DFT results

* the reactant complex of the gas-phase oxygen transfer MoO3 + CO → MoO2 + CO2, singlet: ωB97X-D3(BJ) entropy minus the summed entropies of the isolated reactants, all at 1 bar and 298 K -138.5 J/(mol K), bond length d_Mo–C of the additional bond between the two reacting species 2.26 Å, order of the additional molybdenum-carbon bond between the two reacting species from Mayer analysis 0.26, Hirshfeld group charge Q of the atoms originating from the first reactant -0.29 e